Computed values

| formula | space group | case | method | remark | result |
|---|---|---|---|---|---|
| ZnCdS2 | P3m1 | - | PBEsol | - | E − E(R3m) 0.95 meV atom⁻¹ |
| Ta2WCN2 | Amm2 | -1.5% uniaxial strain along [010] | r2SCAN+rVV10 | - | average volume per atom 11.3 Å³/atom |
| SnWS2Te2 | P-6m2 | - | rev-vdW-DF2 | - | unit-cell parameter a 3.579 angstrom; length of lattice vector c 12.86 angstrom; crystallographic density Dx 7.241 g/cc; mean nearest-neighbor separation 2.689 angstrom |
| caesium copper trichloride (CsCuCl3) | C2221 | (001) in-plane biaxial strain of -1% | PBEsol | - | unit-cell parameter a 7.161 angstrom; unit-cell edge length b 11.88 angstrom; length of lattice vector c 11.91 angstrom; crystallographic density Dx 3.970 g/cc; mean nearest-neighbor separation 2.484 angstrom; d_min(Cl–first shell) 2.209 angstrom |
| Fe4TiY | F-43m | - | LDA | doubtful: it includes the strain energy of another functional's geometry | formation enthalpy -0.18 eV atom⁻¹ |
| ZnCu6Ge | P-6m2 | (0001) in-plane biaxial strain of -0.8% | PBEsol | - | unit-cell parameter a 5.116 angstrom; length of lattice vector c 4.214 angstrom; crystallographic density Dx 9.026 g/cc; mean nearest-neighbor separation 2.545 angstrom; d_min(Ge–first shell) 2.558 angstrom; maximum distance from Ge to its first-shell neighbors 2.582 angstrom |
| PdPtBiI | P3m1 | - | r²SCAN | - | crystallographic density Dx 11.22 g/cc; mean nearest-neighbor separation 2.835 angstrom; unit-cell parameter a 4.346 angstrom; length of lattice vector c 5.766 angstrom; average nearest-neighbor distance at the 6-coordinate Bi site 2.876 angstrom |
| Ga3AlN3Sb | Pmm2 | - | LDA | - | density of states within about 0.2 eV of the Fermi energy 0.189 states/eV per atom |
| NbBiBa2O6 | Pmm2 | - | PBEsol | - | average volume per atom 17.3 Å³/atom |
| rutile germanium(IV) oxide | - | - | SCAN | doubtful: it includes the strain energy of another functional's geometry | E − E(P3221) -94.63 meV atom⁻¹ |
| GaSc4N5 | I4/mmm | - | SevenNet-l3i5 (machine-learned potential) | - | bulk modulus B0 198 GPa |
| Cu4AuPd3 | Pmm2 | - | EAM (force field) | without LO-TO splitting | highest Γ-point phonon frequency 224 1/cm |
| NiCu3Ag2Si2 | R3m | at a pressure of 3 GPa | r²SCAN | - | average volume per atom 12.8 Å³/atom |
| ZnCd4Te5 | Imm2 | (001) in-plane biaxial strain of -2% | PBE | - | E_strained − E_unstrained 3.978 meV atom⁻¹; mean in-plane stress σ∥ (positive = tensile) -0.896 GPa |
| Pd2Pt2GeSi | Cm | - | PET-MAD-S 1.6 (machine-learned potential) | doubtful | wavenumber of the lowest-lying optical phonon at the Brillouin zone centre (negative if imaginary) 46.55 1/cm |
| SnInAg2 | P3m1 | - | r²SCAN | doubtful: it includes the strain energy of another functional's geometry | formation enthalpy 0.11 eV atom⁻¹ |